{"formula": "underdense amorphous InGaZnO4 of density 4.75 g/cm³", "case": "O atom (bonded to 2 In, 1 Ga and 1 Zn; 3.92 Å from the defect) at interstitial H (charge -1; as a hydroxyl; nearest metals In at 2.5 Å, Zn at 2.6 Å, In at 2.8 Å, Zn at 2.8 Å and Zn at 2.8 Å)", "xc": "r2SCAN", "remark": "not checked against measurements; a learned potential made the glass; metals trap two of the electrons, and in HSE06 such forms are almost never as stable as charge +1; includes a lasting rearrangement of the glass; without the cell's charged background, about 0.2 eV higher per unit of positive charge; with the core hole its sign may differ", "initial-state O 1s binding-energy shift (relative to its element's mean in the defect-free film) [eV]": -0.52, "initial-state O 1s binding-energy shift (relative to the same atom without the defect) [eV]": -0.47}
{"formula": "substrate-free HfO2 film with a thickness of 3 cation layers, cut parallel to the (001) plane of the polar Pca21 crystal", "case": "polar c axis, 26 Å² surface cell with 2 H2O adsorbed per face and 1 H⁺ moved from the P+ face to the P− face", "xc": "HSE06 on r2SCAN+rVV10 geometries", "remark": "not checked against measurements; sensitive to the arrangement of H", "vacuum level at the polarization's positive face minus that at its negative face [eV]": 0.54, "change in ionisation energy from the bare film (from the bulk band edge, mean of both faces) [eV]": -1.80}